Computed values

formula; symmetry; functional; energy offset between the first and second valence bands [eV]
monoclinic Na2TlAg3Br6; C2/m, no. 12; r2SCAN+rVV10; 0.72